Simulation summary

At the DFT (PBEsol) level, a cubic TiNbVIr(110) slab in F-43m (t_film = 10.9 Å) shows a DOS within ~0.2 eV of EF of 0.949 states/eV per atom.